## tetragonal Ca2IrH5 (space group I4mm)
r²SCAN results
shear elastic modulus: 40.1 GPa
Young's modulus E: 97.1 GPa
Poisson's ratio: 0.21
ρ: 4.90 g/cc
incompressibility K: 55.9 GPa
elastic anisotropy index Aᵁ: 0.12
observed: Ca2IrH5 (fluorite-type metal lattice, Fm-3m): density 4.8 g/cm³